DFT results

Al2 N3 Sc1 [I4̄m2], +2% uniaxial strain along [001], other dimensions held by DFT-HSE06 => calculated band-gap energy 3.59 eV